Relaxed structures from a DFT study of Re on Si's site in SiGe (F-43m)

They can include metastable forms and reference structures, such as a clean host or a free molecule. Learned potentials proposed many of the starting structures, and made any amorphous part.

A periodic cell (Ge256ReSi255, net moment 1 μB), relaxed in r2SCAN:
512
Lattice="0 0 22.1869 -22.1869 0 0 0 -22.1869 0" pbc="T T T"
Ge -16.643 -19.412 -0.001
Ge -5.547 -19.414 0
Ge 0.001 -19.413 -0.001
Ge -19.415 -16.639 -0.001
Ge -13.867 -16.64 0
Ge -8.319 -16.639 0
Ge -2.773 -16.64 0
Ge -16.64 -13.867 0
Ge -11.094 -13.866 0
Ge -5.547 -13.866 0
Ge -0.001 -13.866 -0.001
Ge -19.413 -11.093 -0.001
Ge -13.867 -11.093 0
Ge -8.32 -11.093 0
Ge -2.774 -11.093 0
Ge -16.641 -8.32 0
Ge -11.095 -8.32 0
Ge -5.547 -8.319 0
Ge 0.001 -8.321 -0.001
Ge -19.414 -5.547 -0.001
Ge -13.867 -5.546 0
Ge -2.771 -5.548 -0.001
Ge -16.642 -2.774 -0.001
Ge 0 -2.773 -0.001
Ge -19.414 0 -0.001
Ge -2.771 0.002 -0.001
Si -20.801 -20.8 1.386
Si -15.259 -20.799 1.386
Si -9.69 -20.792 1.378
Si -4.159 -20.799 1.386
Si -18.029 -18.026 1.386
Si -12.482 -18.027 1.388
Si -6.932 -18.025 1.387
Si -1.386 -18.026 1.386
Si -20.801 -15.253 1.386
Si -15.254 -15.253 1.387
Si -9.707 -15.254 1.386
Si -4.159 -15.252 1.386
Si -18.027 -12.48 1.386
Si -12.481 -12.48 1.386
Si -6.934 -12.48 1.386
Si -1.387 -12.48 1.386
Si -20.8 -9.708 1.386
Si -15.255 -9.708 1.386
Si -9.707 -9.706 1.386
Si -4.161 -9.707 1.387
Si -18.028 -6.934 1.386
Si -12.482 -6.935 1.387
Si -6.933 -6.932 1.389
Si -1.385 -6.934 1.386
Si -20.801 -4.16 1.386
Si -15.255 -4.16 1.386
Si -9.723 -4.168 1.379
Si -4.155 -4.161 1.386
Si -18.028 -1.387 1.386
Si -12.495 -1.386 1.378
Si -6.92 -1.385 1.378
Si -1.386 -1.386 1.386
Ge -11.098 -22.171 2.757
Ge -19.414 -19.413 2.773
Ge -13.879 -19.406 2.772
Ge -8.314 -19.41 2.777
Ge -2.772 -19.412 2.772
Ge -16.644 -16.636 2.772
Ge -11.093 -16.64 2.774
Ge -5.545 -16.638 2.773
Ge 0 -16.639 2.773
Ge -19.415 -13.866 2.773
Ge -13.867 -13.866 2.773
Ge -8.32 -13.867 2.773
Ge -2.773 -13.866 2.773
Ge -16.641 -11.094 2.773
Ge -11.094 -11.093 2.773
Ge -5.547 -11.093 2.773
Ge 0.001 -11.094 2.773
Ge -19.414 -8.321 2.773
Ge -13.869 -8.321 2.773
Ge -8.32 -8.319 2.774
Ge -2.769 -8.323 2.773
Ge -5.534 -5.554 2.772
Ge -16.642 -5.547 2.772
Ge -11.1 -5.549 2.777
Ge 0 -5.547 2.773
Ge -19.414 -2.773 2.773
Ge -13.872 -2.774 2.773
Ge -8.314 -2.788 2.759
Ge -2.771 -2.773 2.774
Ge -16.643 0 2.774
Ge -5.542 0.002 2.773
Ge 0 0.001 2.773
Si -18.028 -20.8 4.16
Si -12.494 -20.792 4.161
Si -6.921 -20.792 4.16
Si -1.386 -20.8 4.159
Si -20.801 -18.026 4.16
Si -15.261 -18.021 4.162
Si -9.707 -18.028 4.16
Si -4.154 -18.021 4.158
Si -18.03 -15.251 4.16
Si -12.481 -15.253 4.16
Si -6.934 -15.253 4.16
Si -1.385 -15.251 4.159
Si -20.801 -12.48 4.16
Si -15.254 -12.48 4.16
Si -9.707 -12.48 4.16
Si -4.16 -12.48 4.16
Si -18.03 -9.709 4.159
Si -12.481 -9.707 4.16
Si -6.933 -9.707 4.16
Si -1.385 -9.709 4.161
Si -20.801 -6.934 4.16
Si -15.262 -6.94 4.158
Si -9.707 -6.933 4.16
Si -4.153 -6.939 4.162
Si -18.028 -4.161 4.16
Si -12.495 -4.169 4.16
Si -6.92 -4.168 4.161
Si -1.386 -4.161 4.16
Si -20.801 -1.387 4.16
Si -15.256 -1.387 4.16
Re -9.71 -1.389 4.157
Si -4.159 -1.387 4.16
Ge -16.642 -19.412 5.548
Ge -11.099 -19.411 5.544
Ge -5.535 -19.406 5.548
Ge 0 -19.413 5.547
Ge -19.414 -16.639 5.547
Ge -13.869 -16.638 5.547
Ge -8.32 -16.64 5.546
Ge -2.77 -16.636 5.547
Ge -16.641 -13.866 5.547
Ge -11.094 -13.867 5.547
Ge -5.547 -13.866 5.547
Ge 0.001 -13.866 5.547
Ge -19.415 -11.094 5.547
Ge -13.867 -11.093 5.547
Ge -8.32 -11.093 5.547
Ge -2.773 -11.094 5.547
Ge -16.645 -8.324 5.547
Ge -11.094 -8.319 5.546
Ge -5.545 -8.321 5.547
Ge 0 -8.321 5.547
Ge -13.88 -5.554 5.548
Ge -19.414 -5.547 5.547
Ge -8.314 -5.55 5.543
Ge -2.771 -5.548 5.548
Ge -16.643 -2.773 5.546
Ge -5.542 -2.774 5.548
Ge 0 -2.773 5.547
Ge -19.414 0.001 5.547
Ge -13.872 0.001 5.547
Ge -2.771 0 5.546
Ge -8.318 -22.175 5.558
Ge -11.098 -2.789 5.562
Si -20.801 -20.8 6.933
Si -15.256 -20.8 6.934
Si -9.723 -20.792 6.941
Si -4.156 -20.799 6.934
Si -18.029 -18.026 6.934
Si -12.482 -18.025 6.933
Si -6.933 -18.028 6.931
Si -1.386 -18.026 6.933
Si -20.801 -15.253 6.934
Si -15.255 -15.253 6.934
Si -9.707 -15.254 6.933
Si -4.16 -15.253 6.933
Si -18.027 -12.48 6.934
Si -12.481 -12.48 6.933
Si -6.934 -12.48 6.933
Si -1.387 -12.481 6.934
Si -20.801 -9.708 6.934
Si -15.254 -9.707 6.933
Si -9.707 -9.706 6.933
Si -4.159 -9.708 6.934
Si -18.029 -6.935 6.933
Si -12.482 -6.932 6.931
Si -6.932 -6.935 6.933
Si -1.386 -6.934 6.934
Si -20.8 -4.16 6.934
Si -15.259 -4.161 6.934
Si -9.69 -4.168 6.942
Si -4.159 -4.16 6.934
Si -18.028 -1.386 6.934
Si -12.494 -1.386 6.941
Si -6.921 -1.387 6.941
Si -1.386 -1.387 6.934
Ge -19.414 -19.413 8.321
Ge -13.867 -19.414 8.32
Ge -8.319 -19.411 8.322
Ge -2.771 -19.412 8.321
Ge -16.641 -16.64 8.32
Ge -11.094 -16.639 8.32
Ge -5.547 -16.64 8.32
Ge 0 -16.639 8.321
Ge -19.413 -13.866 8.32
Ge -13.867 -13.866 8.32
Ge -8.32 -13.866 8.32
Ge -2.774 -13.867 8.32
Ge -16.64 -11.093 8.32
Ge -11.094 -11.093 8.32
Ge -5.547 -11.093 8.32
Ge -0.001 -11.094 8.321
Ge -19.414 -8.321 8.321
Ge -13.867 -8.319 8.32
Ge -8.319 -8.321 8.32
Ge -2.773 -8.32 8.321
Ge -16.643 -5.548 8.321
Ge -11.095 -5.549 8.323
Ge -5.547 -5.546 8.32
Ge 0.001 -5.547 8.321
Ge -19.414 -2.773 8.321
Ge -13.879 -2.774 8.328
Ge -8.314 -2.77 8.323
Ge -2.771 -2.774 8.321
Ge -16.642 0.001 8.321
Ge -11.099 -0.002 8.323
Ge -5.535 0.001 8.327
Ge 0 0 8.321
Si -18.029 -20.799 9.708
Si -12.482 -20.8 9.708
Si -6.933 -20.802 9.706
Si -1.386 -20.8 9.708
Si -20.801 -18.026 9.707
Si -15.254 -18.027 9.706
Si -9.709 -18.025 9.708
Si -4.16 -18.027 9.706
Si -18.027 -15.253 9.707
Si -12.481 -15.253 9.707
Si -6.934 -15.253 9.706
Si -1.387 -15.253 9.707
Si -20.801 -12.48 9.707
Si -15.254 -12.48 9.707
Si -9.707 -12.48 9.706
Si -4.161 -12.48 9.707
Si -18.027 -9.707 9.707
Si -12.481 -9.707 9.706
Si -6.934 -9.707 9.707
Si -1.387 -9.707 9.707
Si -20.801 -6.934 9.707
Si -15.254 -6.933 9.707
Si -9.705 -6.935 9.708
Si -4.161 -6.933 9.706
Si -18.029 -4.16 9.708
Si -12.482 -4.158 9.706
Si -6.932 -4.16 9.708
Si -1.386 -4.161 9.708
Si -20.801 -1.387 9.707
Si -15.261 -1.385 9.712
Si -9.707 -1.387 9.706
Si -4.154 -1.388 9.712
Ge -16.64 -19.413 11.094
Ge -11.094 -19.413 11.094
Ge -5.547 -19.413 11.093
Ge 0.001 -19.413 11.094
Ge -19.414 -16.639 11.094
Ge -13.867 -16.64 11.093
Ge -8.32 -16.639 11.094
Ge -2.774 -16.64 11.094
Ge -16.64 -13.866 11.094
Ge -11.094 -13.866 11.094
Ge -5.547 -13.867 11.093
Ge 0 -13.866 11.094
Ge -19.414 -11.093 11.094
Ge -13.867 -11.093 11.094
Ge -8.32 -11.094 11.094
Ge -2.774 -11.093 11.094
Ge -16.64 -8.32 11.094
Ge -11.094 -8.32 11.094
Ge -5.547 -8.32 11.093
Ge 0 -8.32 11.094
Ge -19.415 -5.547 11.094
Ge -13.867 -5.547 11.093
Ge -8.319 -5.546 11.094
Ge -2.773 -5.547 11.094
Ge -16.644 -2.774 11.097
Ge -11.093 -2.772 11.093
Ge -5.545 -2.773 11.095
Ge 0 -2.773 11.094
Ge -19.414 0.001 11.094
Ge -13.869 0.001 11.095
Ge -8.32 0 11.093
Ge -2.77 0.001 11.097
Si -20.801 -20.8 12.481
Si -15.255 -20.8 12.481
Si -9.707 -20.8 12.48
Si -4.16 -20.8 12.48
Si -18.027 -18.026 12.48
Si -12.481 -18.026 12.48
Si -6.934 -18.027 12.48
Si -1.387 -18.027 12.48
Si -20.801 -15.253 12.48
Si -15.254 -15.253 12.48
Si -9.707 -15.253 12.48
Si -4.161 -15.253 12.48
Si -18.027 -12.48 12.48
Si -12.48 -12.48 12.48
Si -6.934 -12.48 12.48
Si -1.387 -12.48 12.48
Si -20.801 -9.707 12.48
Si -15.254 -9.707 12.48
Si -9.706 -9.707 12.48
Si -4.161 -9.707 12.48
Si -18.027 -6.934 12.48
Si -12.481 -6.933 12.48
Si -6.934 -6.934 12.481
Si -1.387 -6.934 12.48
Si -20.801 -4.16 12.481
Si -15.254 -4.16 12.48
Si -9.707 -4.16 12.48
Si -4.159 -4.16 12.481
Si -18.03 -1.386 12.482
Si -12.481 -1.386 12.48
Si -6.934 -1.387 12.48
Si -1.385 -1.387 12.482
Ge -19.413 -19.413 13.867
Ge -13.867 -19.413 13.867
Ge -8.32 -19.413 13.867
Ge -2.774 -19.413 13.866
Ge -16.64 -16.64 13.867
Ge -11.094 -16.64 13.867
Ge -5.547 -16.64 13.867
Ge 0 -16.64 13.867
Ge -19.414 -13.866 13.867
Ge -13.867 -13.866 13.867
Ge -8.32 -13.866 13.867
Ge -2.774 -13.867 13.867
Ge -16.64 -11.093 13.867
Ge -11.094 -11.093 13.867
Ge -5.547 -11.093 13.867
Ge 0 -11.093 13.867
Ge -19.414 -8.32 13.867
Ge -13.867 -8.32 13.867
Ge -8.32 -8.32 13.867
Ge -2.774 -8.32 13.867
Ge -16.64 -5.547 13.867
Ge -11.094 -5.546 13.867
Ge -5.547 -5.546 13.867
Ge -0.001 -5.547 13.867
Ge -19.415 -2.774 13.868
Ge -13.867 -2.773 13.867
Ge -8.32 -2.773 13.867
Ge -2.773 -2.773 13.868
Ge -16.641 0.001 13.867
Ge -11.094 0 13.867
Ge -5.547 0 13.867
Ge 0.001 0.001 13.868
Si -18.027 -20.8 15.254
Si -12.481 -20.8 15.253
Si -6.934 -20.8 15.253
Si -1.387 -20.8 15.253
Si -20.801 -18.026 15.253
Si -15.254 -18.027 15.253
Si -9.707 -18.027 15.253
Si -4.161 -18.027 15.253
Si -18.027 -15.253 15.253
Si -12.48 -15.253 15.253
Si -6.934 -15.253 15.253
Si -1.387 -15.253 15.253
Si -20.801 -12.48 15.253
Si -15.254 -12.48 15.253
Si -9.707 -12.48 15.253
Si -4.16 -12.48 15.253
Si -18.027 -9.707 15.253
Si -12.48 -9.707 15.253
Si -6.934 -9.707 15.254
Si -1.387 -9.707 15.253
Si -20.801 -6.934 15.253
Si -15.254 -6.934 15.253
Si -9.707 -6.933 15.253
Si -4.161 -6.934 15.253
Si -18.027 -4.16 15.253
Si -12.481 -4.16 15.253
Si -6.934 -4.16 15.253
Si -1.387 -4.16 15.254
Si -20.801 -1.386 15.253
Si -15.254 -1.387 15.253
Si -9.707 -1.387 15.253
Si -4.16 -1.387 15.253
Ge -16.64 -19.413 16.64
Ge -11.094 -19.413 16.64
Ge -5.547 -19.413 16.64
Ge -0.001 -19.413 16.64
Ge -19.414 -16.64 16.64
Ge -13.867 -16.64 16.64
Ge -8.32 -16.64 16.64
Ge -2.774 -16.64 16.64
Ge -16.64 -13.866 16.64
Ge -11.094 -13.866 16.64
Ge -5.547 -13.866 16.64
Ge 0 -13.866 16.64
Ge -19.414 -11.093 16.64
Ge -13.867 -11.093 16.64
Ge -8.321 -11.093 16.64
Ge -2.774 -11.093 16.64
Ge -16.64 -8.32 16.64
Ge -11.094 -8.32 16.64
Ge -5.547 -8.32 16.64
Ge 0 -8.32 16.64
Ge -19.413 -5.547 16.64
Ge -13.867 -5.546 16.64
Ge -8.32 -5.546 16.64
Ge -2.774 -5.547 16.64
Ge -16.641 -2.773 16.639
Ge -11.094 -2.773 16.64
Ge -5.547 -2.773 16.64
Ge 0.001 -2.774 16.639
Ge -19.415 0.001 16.639
Ge -13.867 0 16.64
Ge -8.32 0 16.64
Ge -2.773 0.001 16.639
Si -20.801 -20.8 18.026
Si -15.254 -20.8 18.027
Si -9.707 -20.8 18.027
Si -4.159 -20.8 18.026
Si -18.027 -18.027 18.026
Si -12.481 -18.027 18.027
Si -6.934 -18.026 18.026
Si -1.387 -18.026 18.026
Si -20.801 -15.253 18.026
Si -15.254 -15.253 18.027
Si -9.706 -15.253 18.026
Si -4.161 -15.253 18.026
Si -18.027 -12.48 18.027
Si -12.481 -12.48 18.027
Si -6.934 -12.48 18.026
Si -1.387 -12.48 18.026
Si -20.801 -9.707 18.027
Si -15.254 -9.707 18.027
Si -9.708 -9.707 18.026
Si -4.161 -9.707 18.027
Si -18.027 -6.934 18.026
Si -12.481 -6.934 18.026
Si -6.934 -6.933 18.027
Si -1.387 -6.933 18.026
Si -20.8 -4.16 18.026
Si -15.255 -4.16 18.026
Si -9.707 -4.16 18.027
Si -4.161 -4.16 18.027
Si -18.03 -1.387 18.024
Si -12.481 -1.387 18.027
Si -6.934 -1.386 18.027
Si -1.385 -1.386 18.024
Ge -19.415 -19.413 19.413
Ge -13.867 -19.413 19.414
Ge -8.319 -19.413 19.412
Ge -2.773 -19.413 19.413
Ge -16.64 -16.64 19.413
Ge -11.094 -16.639 19.413
Ge -5.547 -16.64 19.414
Ge 0 -16.639 19.413
Ge -19.414 -13.866 19.413
Ge -13.867 -13.867 19.413
Ge -8.32 -13.866 19.413
Ge -2.774 -13.866 19.413
Ge -16.64 -11.093 19.413
Ge -11.094 -11.093 19.413
Ge -5.547 -11.093 19.413
Ge 0 -11.093 19.413
Ge -19.413 -8.32 19.413
Ge -13.867 -8.32 19.414
Ge -8.32 -8.32 19.413
Ge -2.774 -8.32 19.413
Ge -16.641 -5.547 19.413
Ge -11.095 -5.546 19.413
Ge -5.547 -5.546 19.414
Ge 0.001 -5.547 19.413
Ge -19.414 -2.773 19.413
Ge -13.869 -2.773 19.412
Ge -8.32 -2.772 19.414
Ge -2.769 -2.774 19.41
Ge -16.645 0.001 19.409
Ge -11.094 0 19.414
Ge -5.545 0.001 19.412
Ge 0 0.001 19.413
Si -18.029 -20.8 20.799
Si -12.482 -20.802 20.801
Si -6.932 -20.8 20.798
Si -1.386 -20.799 20.799
Si -20.801 -18.026 20.799
Si -15.254 -18.027 20.8
Si -9.705 -18.025 20.798
Si -4.161 -18.027 20.8
Si -18.027 -15.253 20.8
Si -12.481 -15.253 20.8
Si -6.933 -15.253 20.799
Si -1.387 -15.253 20.8
Si -20.801 -12.48 20.8
Si -15.254 -12.48 20.8
Si -9.707 -12.48 20.8
Si -4.161 -12.48 20.8
Si -18.027 -9.707 20.8
Si -12.481 -9.707 20.8
Si -6.934 -9.706 20.8
Si -1.387 -9.707 20.8
Si -20.801 -6.934 20.799
Si -15.254 -6.933 20.8
Si -9.709 -6.935 20.798
Si -4.16 -6.933 20.8
Si -18.029 -4.161 20.799
Si -12.482 -4.16 20.799
Si -6.933 -4.158 20.801
Si -1.385 -4.16 20.799
Si -20.801 -1.387 20.799
Si -15.262 -1.388 20.794
Si -9.707 -1.387 20.801
Si -4.153 -1.384 20.794
Ge -11.095 -19.411 22.185
Ge -8.319 -5.549 22.185
Ge -11.1 -2.77 22.184
Ge -5.534 -2.774 22.18
Ge -13.88 0.001 22.179
Ge -8.314 -0.003 22.184
